{"formula": "LiZn2GeO4", "sg": "I-42m", "case": "spin-orbit: if heavy", "xc": "anisotropic Eliashberg theory in r²SCAN", "anisotropic Eliashberg Tc with the r2SCAN functional (incl. SOC correction, if any) [K]": 8.1}